PBE+D3(BJ) gives the V<sub>O</sub><sup>×</sup> defect in tetragonal Ge<sub>2</sub>CO<sub>2</sub> in No. 119 (25-atom cell) a mean outward relaxation of the nearest neighbours around the defect of -0.104 Å and a largest atomic shift in the host crystal of 0.104 Å. GGA-PBEsol predicts that a neutral Ge vacancy (site 1 of 3) in Sn2Ge3Se3Te2 in Cm (30-atom cell) has a mean outward relaxation of the nearest neighbours around the defect of 0.023 Å and a largest atomic shift in the host crystal of 0.245 Å. GGA-PBEsol predicts that the P<sub>As</sub><sup>×</sup> defect (next to 1 Al and 3 In) in monoclinic ordered In<sub>0.6</sub>Al<sub>0.4</sub>P<sub>0.2</sub>As<sub>0.8</sub> in No. 8 (30-atom cell) has a mean outward relaxation of the nearest neighbours around the defect of -0.064 Å and a largest atomic shift in the host crystal of 0.072 Å. GGA-PBE predicts that the V<sub>Ag</sub><sup>×</sup> defect in orthorhombic AgCuO in No. 67 (24-atom cell) has a mean outward relaxation of the nearest neighbours around the defect of -0.099 Å and a largest atomic shift in the host crystal of 0.100 Å.